Simulation summary

## GeCu2O4 (space group C2/c), Ti substituting for Ge, 1 in 4
r2SCAN+rVV10 results
net spin magnetisation per cell: 0.000 μB
max. atomic spin moment ms: 0.689 μB